Calculated properties

VASP (PBEsol) gives Al-doped 4H-SiC (10^20.2 cm⁻³) grown at 2000 °C with an anion share of 1 a log10 hole carrier concentration (cm-3) of 19.77, a log10 of the compensating charge density in e/cm³ of 16.11 and a supersaturation in energy terms of -0.329 eV.